Calculated properties

formula, symmetry, case, method, remark, energy per atom relative to the bulk crystal at 0 K [eV atom⁻¹], excess energy per unit nominal surface area at 0 K [J/m²]
Os2Al3, I4/mmm, "free-standing 0.77 nm diameter [110] nanowire, 15 atoms per repeat, as Al9Os6", PBEsol on rescaled r2SCAN geometries, not checked against measurements, 1.111, 2.51